First-principles data

| Compound | Space group | Case | Method | Remark | Result |
|---|---|---|---|---|---|
| Gd5Si2BO13 | Pm | - | HSE06 | - | calculated smallest direct gap 6.19 eV; calculated fundamental gap including spin–orbit effects 6.02 eV |
| PbFe6Si | P4/mmm | - | r2SCAN | - | ρ 9.02 g/cm³; E_hull (compound itself excluded from the hull) 247 meV/atom; atomisation energy per atom 4.31 eV atom⁻¹; DOS(EF) 0.46 per eV per atom |
| MgGeTeO6 | P-31c | - | r²SCAN+rVV10 | - | magnetic moment 0.0 Bohr magnetons per atom |
| La5CuBi3 | P63/mcm | - | PBEsol | - | G-modulus 22 GPa; E 58 GPa |
| MgAg2GeTe4 | I-42m | - | r²SCAN+rVV10 | - | G-modulus 13 GPa; E 36 GPa |
| eta-Fe3Nb3N | - | - | r²SCAN+rVV10 | - | volume per atom 13 Å3/atom |
| monoclinic HfO2 | P21/c | Pd_Hf | the study of a defect (r²SCAN, against HSE06's band edges) | - | defect formation energy at mid-gap under the most favorable growth conditions 1.47 eV |
| AlGa2N3 | Imm2 | - | derived from a search for surface states (r²SCAN) | may differ on a face or cut of like energy | fraction of the bulk semilocal band gap retained at the surface 88 % |
| Al3RuTh2 | P63/mmc | (11-20) slab | r2SCAN | - | WF 3.6 eV |
| Lu2BaO4 | Pnma | - | G0W0@r²SCAN | - | bandgap calculated with G0W0 5.38 eV |
| Pb7In16HfO40 | Fmm2 | (100) surface | r2SCAN | - | surface energy per unit area 0.8 J/m2 |
| AlCsSe2 | C2/c | (0 0 1) slab | r²SCAN+rVV10 | - | surface energy per unit area 0.3 J/m2 |
| BiBaCs | Pnma | - | r²SCAN+rVV10 | - | volume per atom 49 Å3/atom |
| Aurivillius-phase W2Bi2O9 | Pbcn | - | r2SCAN | - | ρ 8.73 g/cm³; E_hull (compound itself excluded from the hull) -4 meV/atom; atomisation energy per atom 5.54 eV atom⁻¹ |
| CoPdSi | P4/nmm | - | revTPSS | - | calculated Eg 0.0 eV |
| Ir3NiSb8 | P2/m | - | r2SCAN | - | magnetic moment 0.0 Bohr magnetons per atom |
| SnFeAg2Se4 | I-4 | (1 0 2) slab | r2SCAN | - | surface energy per unit area 0.4 J/m2 |
| SnMgAg2Te4 | I-4 | - | HSE06 | - | calculated smallest direct gap 1.06 eV |
| Sn3CaTe4 | R-3m | - | r²SCAN+rVV10 | - | ρ 5.86 g/cm³; E_hull (compound itself excluded from the hull) 32 meV/atom; atomisation energy per atom 3.49 eV atom⁻¹ |
| SnZrO4 | Cmmm | C_i | r²SCAN, against HSE06's band edges | - | defect donor level below the conduction band edge 0.65 eV; deepest defect level measured from the nearest band edge 1.24 eV |
| SnMgAg2S4 | I-42m | - | r²SCAN+rVV10 | - | ΔEf -0.6 eV atom⁻¹ |
| GeSi7 | P-43m | (3 1 1) slab | band alignment (HSE06, as a correction to r²SCAN+rVV10) | - | HSE06 driving force for photocatalytic H₂ evolution at pH 7 -0.16 eV; depth of the valence band edge below the water oxidation level at pH 7 with the HSE06 hybrid functional -0.12 eV; lower of the HER and OER driving forces at pH 7 for the most stable facet (HSE06) -0.16 eV |
| ZrMnO3 | R-3 | - | HSE06 | - | calculated smallest direct gap 4.76 eV; ρ 5.26 g/cm³; E_hull (compound itself excluded from the hull) 45 meV/atom |
| walstromite (Ca2BaSi3O9) | - | (0 0 1) slab | r2SCAN | - | ionization potential 5.9 eV |